First-principles data

According to r2SCAN+rVV10, P-6m2 WC(10-10) on Fm-3m MgS(100) has a shortest distance across of 1.87 Å and an interface dipole of 1.53 eV.

At the r2SCAN+rVV10 level, Fm-3m Au(100) on I-43m Li3NbO4(100) (remark: this method failed a lab check: work of separation) shows a work of separation of 0.737 J/m².

At the r2SCAN+rVV10 with HSE06 band edges level, Rh(111) on SrMoO4(001) (scheelite structure) shows an electron barrier of 1.31 eV.

According to r2SCAN+rVV10, a cubic thorium monophosphide (100)/cubic zinc selenide (110) stack (remark: this method failed a lab check: work of separation) has a work of separation of 0.611 J/m².

According to r2SCAN+rVV10 with HSE06 band edges, the WSTe/platinum diselenide vdW heterojunction has an electron barrier from the lower sheet into the upper of 0.952 eV.

According to HSE06 with r2SCAN's spin-orbit shift, the magnesium hydroxide/MoSSe vdW heterojunction has a calculated lower sheet's gap of 1.94 eV and a calculated upper sheet's gap of 4.69 eV.

At the r2SCAN+rVV10 level, a cubic aluminum(100)/cubic TiW(100) [bcc (100)] stack shows a work of separation of 3.61 J/m², a shortest distance across of 2.61 Å and a contact potential of 0.588 eV.

According to r2SCAN+rVV10, Hf3Sc (P63/mmc, #194) has a work of adhesion to Mg(0001) by r2SCAN+rVV10 of 2.64 J/m², an energy of the interface with Mg(0001) by r2SCAN+rVV10 of 0.12 J/m² and a wetting ratio with Mg(0001) by r2SCAN+rVV10 of 1.863.

At the r2SCAN+rVV10 with HSE06 band edges level, R-3c IrF3(10-14) on Pm-3m BaSnO3(110) shows a valence offset (film less substrate) of 1.79 eV and a conduction offset (film less substrate) of 2.44 eV.

According to r2SCAN+rVV10 with HSE06 band edges, cubic titanium nitride (100)/orthorhombic lead bromide (100) (remark: this method failed a lab check: a barrier's change between two metals on one substrate) has an electron barrier of 0.503 eV and a hole barrier of 3.01 eV.

At the r2SCAN+rVV10 level, the hafnium(10-10)/single-layer bismuth oxyiodide junction (remark: the sheet didn't stay whole) shows a unrelaxed work of separation of 1.07 J/m², a spacing of 2.41 Å, a work function of the contact of 3.96 eV and a change of vacuum level on adding the sheet of 0.167 eV.

At the r2SCAN+rVV10 level, a rhombohedral nickel(II) sulfide (10-11)/tetragonal La2Pd2O5(110) stack shows a shortest distance across of 1.94 Å and an interface dipole of 2.00 eV.

According to r2SCAN+rVV10 with HSE06 band edges, the tetragonal barium calcium tungstate (112)/cubic cuprous oxide (110) heterojunction, lattice match 2 has a valence offset (film less substrate) of -2.68 eV and a conduction offset (film less substrate) of -0.385 eV.

At the r2SCAN+rVV10 level, P63/mmc Re(10-10) on Fm-3m Au(110), fit 3 shows a work of separation of 3.40 J/m², a shortest distance across of 2.64 Å and a contact potential of -0.268 eV.

At the r2SCAN+rVV10 with HSE06 band edges level, the rhombohedral KPrS2(10-14)/tetragonal germanium dioxide (100) heterojunction (remark: 4f levels left out) shows a valence offset (film less substrate) of 1.43 eV and a conduction offset (film less substrate) of 0.757 eV.

At the r2SCAN+rVV10 level, P-3m1 BaMg2As2(0001) on P21 Te2O5(100) shows a work of separation of 2.36 J/m², a shortest distance across of 1.83 Å and an interface dipole of -2.57 eV.

At the r2SCAN+rVV10 level, an orthorhombic iron diphosphide (010)/cubic lead sulfide (111) stack shows a work of separation of 0.406 J/m², a shortest distance across of 2.88 Å and an interface dipole of 1.19 eV.

According to r2SCAN, MnZr on a-Al2O3 (remark: a learned potential made the glass) has a work function of the parted electrode of 3.33 eV and a unrelaxed work of separation of 3.05 J/m².

At the r2SCAN+rVV10 level, a monoclinic Ni3Sn4(100)/tetragonal silver aluminum sulfide (110) stack shows a shortest distance across of 2.12 Å and an interface dipole of -0.849 eV.

At the r2SCAN+rVV10 with HSE06 band edges level, cubic vanadium(111)/cubic rubidium hexachloroplatinate (111) (remark: this method failed a lab check: a barrier's change between two metals on one substrate) shows an electron barrier of 1.24 eV and a hole barrier of 1.77 eV.

According to r2SCAN+rVV10 with HSE06 band edges, the trigonal MgO2H2(0001)/tetragonal barium titanate (110) heterojunction has a valence offset (film less substrate) of -0.0702 eV and a conduction offset (film less substrate) of 3.19 eV.

At the r2SCAN+rVV10 level, P63/mmc Hf2S(10-10) on F-43m BeTe(110) (remark: this method failed a lab check: work of separation) shows a work of separation of 0.724 J/m².

At the r2SCAN+rVV10 level, a cubic potassium bromide (110)/tetragonal calcium chromate (100) stack shows a work of separation of 0.524 J/m², a shortest distance across of 2.48 Å and an interface dipole of -0.913 eV.

According to HSE06 with spin-orbit coupling where it matters, averaged at 300 K, over all directions, In3TlSe4 (I422, #97) has a mean hole mass in HSE06 of 0.45 mₑ.